First-principles data

Within r²SCAN with spin–orbit coupling, holes in skutterudite cobalt triarsenide (Im-3) (remark: The undoped crystal's own electrons and holes change the coefficient by 10 μV/K or more up to 10¹⁹ per cm³ at 600 K and up to 10¹⁹ at 900 K, and the second set's often at heavier doping and lower temperature too. Those values hang on the gap, and on giving electrons and holes the same relaxation time. r2SCAN usually makes a gap too narrow. HSE06 gives these bands a gap of 0.58 eV) is found to have a Seebeck coefficient at 600 K and a carrier concentration of 1e+18 cm⁻³ of 106 μV K⁻¹, a Seebeck coefficient at 600 K and a carrier concentration of 1e+19 cm⁻³ of 114 μV K⁻¹ and a Seebeck coefficient at 600 K and a carrier concentration of 1e+20 cm⁻³ of 54 μV K⁻¹. Holes in SeS2 (P1) was studied in r²SCAN with spin–orbit coupling, where its Seebeck coefficient at 600 K and a carrier concentration of 1e+18 cm⁻³ equals 712 μV K⁻¹, its Seebeck coefficient at 600 K and a carrier concentration of 1e+19 cm⁻³ equals 514 μV K⁻¹, its Seebeck coefficient at 600 K and a carrier concentration of 1e+20 cm⁻³ equals 318 μV K⁻¹ and its Seebeck coefficient at 600 K and a carrier concentration of 1e+21 cm⁻³ equals 137 μV K⁻¹. Holes in cubic Li2IrGa (F-43m) was studied in r²SCAN with spin–orbit coupling (remark: The undoped crystal's own electrons and holes change the coefficient by 10 μV/K or more up to 10²¹ per cm³ at 300 K, up to 10²¹ at 600 K and up to 10²¹ at 900 K, and the second set's often at heavier doping and lower temperature too. Those values, of which some even have their sign reversed, hang on the overlap, and on giving electrons and holes the same relaxation time. HSE06 gives these bands no gap), where its Seebeck coefficient at 600 K and a carrier concentration of 1e+18 cm⁻³ equals -9 μV K⁻¹, its Seebeck coefficient at 600 K and a carrier concentration of 1e+19 cm⁻³ equals -9 μV K⁻¹, its Seebeck coefficient at 600 K and a carrier concentration of 1e+20 cm⁻³ equals -9 μV K⁻¹ and its Seebeck coefficient at 600 K and a carrier concentration of 1e+21 cm⁻³ equals -10 μV K⁻¹. Electrons in BaCaAg2P2 (P-3m1) was studied in r²SCAN with spin–orbit coupling (remark: The undoped crystal's own electrons and holes change the coefficient by 10 μV/K or more up to 10¹⁸ per cm³ at 300 K, up to 10¹⁹ at 600 K and up to 10²⁰ at 900 K, and the second set's often at heavier doping and lower temperature too. Those values, of which some even have their sign reversed, hang on the gap, and on giving electrons and holes the same relaxation time. r2SCAN usually makes a gap too narrow. HSE06 gives these bands a gap of 0.56 eV), where its Seebeck coefficient at 600 K and a carrier concentration of 1e+18 cm⁻³ equals 100 μV K⁻¹, its Seebeck coefficient at 600 K and a carrier concentration of 1e+19 cm⁻³ equals -190 μV K⁻¹, its Seebeck coefficient at 600 K and a carrier concentration of 1e+20 cm⁻³ equals -261 μV K⁻¹ and its Seebeck coefficient at 600 K and a carrier concentration of 1e+21 cm⁻³ equals -103 μV K⁻¹.